Calculated properties

bilayer with MoSi₂N₄ on top of BiTeCl; r²SCAN+rVV10 with HSE06 band edges (remark: unreliable, as it has next to no gap); electron barrier from the lower sheet into the upper: 2.306 eV
bilayer with Bi₂Te₂S on top of WSe₂; r²SCAN+rVV10 with HSE06 band edges; electron barrier from the lower sheet into the upper: -1.468 eV
PbBi2Te4 on GaTe; r²SCAN+rVV10 with HSE06 band edges; electron barrier from the lower sheet into the upper: -1.476 eV
SnS on PbBi2Te4; r²SCAN+rVV10 with HSE06 band edges (remark: unreliable, as it has next to no gap); electron barrier from the lower sheet into the upper: 1.989 eV
bilayer with WTeSe on top of BiTeI; r²SCAN+rVV10 with HSE06 band edges (remark: unreliable, as it has next to no gap); electron barrier from the lower sheet into the upper: 1.380 eV
bilayer with Bi₂Te₂Se on top of WSe₂; r²SCAN+rVV10 with HSE06 band edges; electron barrier from the lower sheet into the upper: -1.539 eV
bilayer with phosphorene on top of PbBi₂Te₄; r²SCAN+rVV10 with HSE06 band edges; electron barrier from the lower sheet into the upper: 1.250 eV
bilayer with ZnPS₃ on top of GaS; r²SCAN+rVV10 with HSE06 band edges; electron barrier from the lower sheet into the upper: 0.173 eV
GeBi2Te4 on SnS; r²SCAN+rVV10 with HSE06 band edges; electron barrier from the lower sheet into the upper: -1.712 eV
GaTe on BiTeI; r²SCAN+rVV10 with HSE06 band edges; electron barrier from the lower sheet into the upper: 1.771 eV
bilayer with MoS₂ on top of PbI₂; r²SCAN+rVV10 with HSE06 band edges; electron barrier from the lower sheet into the upper: 0.166 eV
bilayer with Bi₂Te₂Se on top of WSi₂N₄; r²SCAN+rVV10 with HSE06 band edges; electron barrier from the lower sheet into the upper: -2.090 eV
GeBi2Te4 on Bi2Te2Se; r²SCAN+rVV10 with HSE06 band edges; electron barrier from the lower sheet into the upper: 0.290 eV
BiBrTe on WSe2; r²SCAN+rVV10 with HSE06 band edges; electron barrier from the lower sheet into the upper: -1.085 eV
bilayer with InSe on top of PbBi₂Te₄; r²SCAN+rVV10 with HSE06 band edges; electron barrier from the lower sheet into the upper: 1.011 eV
HfS2 on Bi2Te2S; r²SCAN+rVV10 with HSE06 band edges; electron barrier from the lower sheet into the upper: 0.210 eV
bilayer with BiITe on top of ZrSSe; r²SCAN+rVV10 with HSE06 band edges; electron barrier from the lower sheet into the upper: 0.135 eV
PtSTe on PbI2; r²SCAN+rVV10 with HSE06 band edges; electron barrier from the lower sheet into the upper: 0.591 eV
bilayer with BiTeBr on top of BiOBr; r²SCAN+rVV10 with HSE06 band edges; electron barrier from the lower sheet into the upper: -0.792 eV
bilayer with Bi₂Te₃ on top of BiTeCl; r²SCAN+rVV10 with HSE06 band edges (remark: unreliable, as it has next to no gap); electron barrier from the lower sheet into the upper: 0.652 eV
bilayer with TeO₂ on top of BiITe; r²SCAN+rVV10 with HSE06 band edges; electron barrier from the lower sheet into the upper: 1.794 eV
bilayer with BiITe on top of In2Se3-tet; r²SCAN+rVV10 with HSE06 band edges; electron barrier from the lower sheet into the upper: -0.759 eV
bilayer with InSe on top of PbI₂; r²SCAN+rVV10 with HSE06 band edges; electron barrier from the lower sheet into the upper: 0.263 eV
bilayer with BiTeCl on top of InSe; r²SCAN+rVV10 with HSE06 band edges; electron barrier from the lower sheet into the upper: -1.755 eV